C12H32Se2Si4 (P-1) | r²SCAN+rVV10 | energy spacing of the two uppermost valence bands 0.51 eV
W9LaO28 (P6mm) | r²SCAN+U | nearest-neighbour W–O distance 1.73 Å | nearest-neighbour La–O distance 2.04 Å
LaAt3 (Cmcm) | r²SCAN+rVV10 | average volume per atom 42.2 A^3/atom
YAgI4O12 (Cc) | r²SCAN+rVV10 | E_f -0.92 eV per atom
Ga3ZnON3 (P1) | r2SCAN | nearest-neighbour Ga–N distance 1.87 Å | nearest-neighbour Ga–O distance 1.91 Å | nearest-neighbour Zn–N distance 1.93 Å
C10H13N3O7 (P21) | r²SCAN+rVV10 shifted to the HSE06 gap | index of refraction for b-polarized light (589 nm) 1.58 | refractive index n at 32° from [100] (λ = 589 nm) 1.65 | principal refractive index at 589 nm (axis inclined 25° to c) 1.85
PtBaH6 (R-3m) | r2SCAN | E_f -0.55 eV per atom
RuMn4Ta5 (P4/mmm) | r2SCAN | absorption cross section per particle volume (C_abs/V) for a small sphere immersed in water, 400 to 700 nm 7.1 μm²/μm³ | absorption cross section per particle volume (C_abs/V) for a small sphere immersed in water, 700 to 1350 nm 2.7 μm²/μm³
BaNi2P2O8 (R-3) | r²SCAN+U | electron DOS effective mass 30 mₑ | conduction band effective density of states Nc at 300 K 4.2e+21 cm^-3 | CB1–CB2 separation within the CBM spin channel 0.00 eV | effective mass (holes) 4.9 mₑ | hole DOS effective mass 11 mₑ | 300 K effective density of valence-band states NV 8.6e+20 cm^-3
Rb2HfSeS2 (Cmcm) | r²SCAN+rVV10 | nearest-neighbour Hf–Se distance 2.47 Å | nearest-neighbour Hf–S distance 2.50 Å | nearest-neighbour Rb–S distance 3.33 Å
Sc3CuGa3Ge2 (P-62m) | r2SCAN | elastic constant C11 150 GPa | elastic constant C12 72.9 GPa | elastic constant C13 59.8 GPa | elastic constant C33 180 GPa | elastic constant C44 63.5 GPa
AuPdSr2 (P21/m) | r2SCAN | hyperbolic spectral bandwidth Δ(ħω) 0.00 eV | ⟨ε2^inter⟩ (800–2500 nm) 12